Calculated properties

Calculations on Ac$_2$AuPd$_2$ (Cmmm, orthorhombic) with r²SCAN yield a mean Bader charge (Ac) of 1.63 e, a mean Bader charge (Pd) of -1.02 e and a mean Bader charge (Au) of -1.23 e.

With r²SCAN, we obtain for CaP$_3$Rh$_4$ (P4/mmm, tetragonal) a mean Bader charge (Ca) of 1.40 e, a mean Bader charge (Rh) of -0.18 e and a mean Bader charge (P) of -0.23 e.

Calculations on Ba$_2$InIr$_2$ (Immm, orthorhombic) with r²SCAN yield a mean Bader charge (Ba) of 1.16 e, a mean Bader charge (Ir) of -1.22 e and a mean Bader charge (In) of 0.12 e.

Calculations on O$_5$SrUZn (C2/c, monoclinic) with r²SCAN yield a mean Bader charge (Sr) of 1.67 e, a mean Bader charge (Zn) of 1.34 e, a mean Bader charge (U) of 3.00 e and a mean Bader charge (O) of -1.20 e.

With r²SCAN, we obtain for GaHf$_2$Ru$_5$Si$_2$ (P4/mbm, tetragonal) a mean Bader charge (Hf) of 1.75 e, a mean Bader charge (Ru) of -1.07 e, a mean Bader charge (Ga) of 0.36 e and a mean Bader charge (Si) of 0.74 e.

With r²SCAN+rVV10, we obtain for I$_6$In$_5$K (C2/m, monoclinic) a mean Bader charge (K) of 0.82 e, a mean Bader charge (In) of 0.63 e and a mean Bader charge (I) of -0.66 e.

Calculations on AlOs$_2$V$_2$ (I4/mmm, tetragonal) with r²SCAN yield a mean Bader charge (V) of 0.83 e, a mean Bader charge (Os) of -1.93 e and a mean Bader charge (Al) of 2.19 e.

With r²SCAN, we obtain for InNi$_2$Sr$_2$ (Immm, orthorhombic) a mean Bader charge (Sr) of 1.23 e, a mean Bader charge (Ni) of -0.89 e and a mean Bader charge (In) of -0.67 e.